Simulation summary

When MoY2Ba3O9 (P-3m1) is calculated with PBEsol, the formation energy is -2.99 eV/atom. When P13C2 (R-3m) is calculated with LAK, the formation energy is 0.91 eV/atom.